Simulation summary

Compound & Symmetry & Theory & Average DOS within approximately ±0.4 eV of the Fermi level [states/eV per atom] \\
\hline
trigonal ordered Hf0.5Ti1.5Sn & P3m1 & DFT-LDA & 0.917 \\